| formula | functional | calculated bandgap energy [eV] |
|---|---|---|
| D022 TaPt$_3$ | DFT-r2SCAN | 0.0 |